Calculated properties

Within PBEsol ΔSCF on r²SCAN+rVV10 geometries, a surface Al atom (bonded to 3 O, and to N of the adsorbate; 0.3 Å above the adsorbate-free surface's top heavy atom) beside intact adsorbed N2H4 on clean (0001) face of Al2O3 in the alpha phase (coverage 0.73 per nm²) is found to have an Al 2p3/2 core-level shift with respect to the substrate line of -0.27 eV.